First-principles data

Formula	Case	Method	Remark	Newly formed Si–H bond distance in the product state [Å]
H-terminated Si(111) (one H per surface Si atom)	etch step (*Si)GeH2(OH) + HF(g) + H2O(g) → *SiH + GeH2F(OH)(g) + H2O(g) (HF breaking the last Ge-Si back bond, with H2O as the proton's relay), 1.15 nm² supercell	r2SCAN+rVV10	the reference surface relaxed to a lower form	1.50